DFT results

Y4Fe3IrSi4 (P-4m2), 193Ir Mössbauer spectrum | r²SCAN | iridium quadrupole splitting Δ: 1.66 mm/s | main component V_zz of the EFG tensor at Ir: 10.5 ×10²¹ V/m² | EFG asymmetry (Ir): 0.35
Fe4Rh2GaSi (P-4m2) | r2SCAN + spin-orbit coupling | orbital magnetic moment of rhodium with spins along c: 0.014 Bohr magnetons | orbital magnetic moment of rhodium with spins along the a axis: 0.016 Bohr magnetons
WMo3Se8 (P-6m2) | r2SCAN + spin-orbit coupling (remark: The undoped crystal's own electrons and holes change the coefficient by 10 μV/K or more up to 10¹⁸ per cm³ at 900 K, and the second set's often at heavier doping and lower temperature too. Those values hang on the gap, and on giving electrons and holes the same relaxation time. r2SCAN usually makes a gap too narrow) | undoped thermopower at 600 K with ∇T along a: -57 μV K⁻¹ | undoped thermopower at 900 K with ∇T along a: -16 μV K⁻¹ | undoped thermopower at 600 K with ∇T along c: -769 μV K⁻¹
La₃Ir₀.₅Nb₀.₅O₇ (#63), randomly mixed alloy | r²SCAN | mixing enthalpy ΔH_mix: -0.2 meV atom⁻¹ | symmetric Margules parameter W: -0.008 eV per shared site | net spin moment m_s: 0.00 μ_B/atom
PtRu₂ (#164) | r²SCAN | main component V_zz of the EFG tensor at Pt: 5.52 ×10²¹ V/m² | EFG asymmetry (Pt): 0.00
Sc2GeS4 (Pnma) | r2SCAN + spin-orbit coupling | undoped electrical conductivity over relaxation time at 600 K: 9.8e-06 ×10¹⁸ per Ω m s
Sn₄SrTe₅ (#71) | HSE06 + spin-orbit coupling | Seebeck coefficient along b at zero doping and T = 600 K: -19 μV K⁻¹ | Seebeck coefficient along b at zero doping and T = 900 K: -29 μV K⁻¹
GaRhCoY₂ (#44) | r2SCAN + spin-orbit coupling | orbital magnetic moment of yttrium with spins along c: -0.005 Bohr magnetons
ilmenite-type manganese metastannate (#148) | r2SCAN + spin-orbit coupling | magneto-crystalline anisotropy energy density K_MCA: -0.0021 MJ/m³ | magnetic anisotropy ΔE: -0.0008 meV per magnetic atom
IrLaSb₂ (#65), Ir-193 Mossbauer data | r2SCAN+rVV10 | Ir IS vs. Ir metal: 0.08 mm/s | iridium quadrupole splitting Δ: 5.90 mm/s | main component V_zz of the EFG tensor at Ir: 37.2 ×10²¹ V/m² | EFG asymmetry (Ir): 0.40
W₂SeS₃ (#6), F_Se center | HSE06 | trap level E_t − E_v (0/+1): 0.73 eV | trap depth E_c − E_t (0/+1): 0.80 eV | trap level E_t − E_v (−1/0): 1.32 eV | trap depth E_c − E_t (−1/0): 0.22 eV
Pd₂N₂F₃ (#12) | r2SCAN+rVV10 shifted to the HSE06 gap | optical absorption coefficient for vertical transitions at a wavelength of 589 nm: 24 per μm
PtK₂Te₂ (#71), positive charge carriers (holes) | HSE06 + spin-orbit coupling | 600 K Seebeck coefficient when doped to 1e+18 carriers per cubic centimeter: 637 μV K⁻¹ | 600 K Seebeck coefficient when doped to 1e+19 carriers per cubic centimeter: 439 μV K⁻¹ | 600 K Seebeck coefficient when doped to 1e+20 carriers per cubic centimeter: 247 μV K⁻¹ | 600 K Seebeck coefficient when doped to 1e+21 carriers per cubic centimeter: 98 μV K⁻¹
Sn₃AuCa₄ (#25) | r²SCAN | main component V_zz of the EFG tensor at Au: 14.9 ×10²¹ V/m² | EFG asymmetry (Au): 0.38 | magnitude of C_Q(Au): 197 MHz | highest Au NQR frequency: 101 MHz
PdRh₆Cr₂ (#12) | r²SCAN | Curie temperature T_C: 432 K | magnetic transition temperature from mean-field theory (MFT): 492 K | Θ_CW: 492 K | magnon energy bandwidth: 149 meV
Co₄MnTi₅ (#123) | r2SCAN + spin-orbit coupling | magneto-crystalline anisotropy energy density K_MCA: -0.017 MJ/m³ | magnetic anisotropy ΔE: -0.0034 meV per magnetic atom
AlIr₃La₂ (#166) | r²SCAN | main component V_zz of the EFG tensor at Ir: 32.5 ×10²¹ V/m² | EFG asymmetry (Ir): 0.56
indium gallium zinc oxide (#160), Kᵢ center, growth conditions giving the lowest defect formation energy | r2SCAN with HSE06 band edges | formation energy (E_F = E_g/2): 2.88 eV
P4/nmm SnO(001) on F-43m InP(100) | r2SCAN+rVV10 | interface dipole (ID): -0.72 eV
AuSb (#63), Au-197 Mossbauer data | r2SCAN+rVV10 | gold quadrupole splitting Δ: -1.64 mm/s | main component V_zz of the EFG tensor at Au: -14.2 ×10²¹ V/m² | EFG asymmetry (Au): 0.74
AuNb₂ (#139) | r²SCAN | magnitude of C_Q(Au): 286 MHz | highest Au NQR frequency: 143 MHz
Ce₃NaK₃S₈ (#166) | r2SCAN+rVV10 shifted to the HSE06 gap | threshold energy for direct absorption of 10 per micrometer: 2.53 eV
Ba5Zn2Sn (I4/mcm) | r²SCAN | average Bader charge of Ba: 0.99 e | average Bader charge of Zn: -1.30 e | average Bader charge of Sn: -2.28 e
Ba₂CN₂Cl₂ (#12), 300 K | r2SCAN+rVV10 | 100 × τ_4ph⁻¹/τ_total⁻¹ for heat-carrying modes: 10 | percent of lattice heat conduction due to interband phonon tunneling: 3
Ti4GeSe8 (R-3m) | HSE06 | highest Ti on-site moment magnitude within atom-centered spheres: 0.88 Bohr magnetons
CrSrSi₄O₁₀ (#130), 300 K | r2SCAN+U | lattice contribution to the thermal conductivity along a within one grain of size 100 nm: 2.1 W/(m·K) | b-axis κ_ph within one 100 nm crystallite: 2.1 W/(m·K) | c-axis lattice thermal conductivity of a single 100 nm grain: 0.95 W/(m·K)
Ba3O2Cl (C2/m) | r2SCAN+rVV10 | magnetic moment per atom: 0.00 μ_B/atom
amorphous W₀.₇₈Ca₀.₂₂ | r²SCAN (remark: a learned potential made the glass; the density missed its lab check) | mean coordination by solid-angle shells: 12.187 | mean bond length by solid-angle shells: 3.068 Å
CoPt2 (Cmcm) | r²SCAN | CIELAB lightness: 86 | a* (CIELAB colour): 1 | CIELAB b*: 3 | chroma in the CIE L*a*b* colour space: 3
Ba₂OSe (#31), La_Ba center, Wyck. 2a, frac. coords. 0 0.07 0, most defect-favoring growth limit | r2SCAN+rVV10 with HSE06 band edges (remark: further charges may be stable) | formation energy (E_F = E_g/2): -0.60 eV
LiNbO3-type zinc metatitanate (#161), Co_Zn center, growth conditions giving the lowest defect formation energy | r2SCAN with HSE06 band edges (remark: further charges may be stable) | charge-state 0 formation energy (E_F at the VB maximum): 0.05 eV
α-NaFeO2-type KBiS₂ (10-14)/cubic Ge (110) heterostructure | r2SCAN+rVV10 with HSE06 band edges (remark: this method missed its lab check) | conduction band offset E_c(KBiS₂) − E_c(Ge): -0.35 eV